DFT-r2SCAN predicts that O7P2Si (#176) has a high-frequency dielectric constant ε∞ (r2SCAN) of 2.51.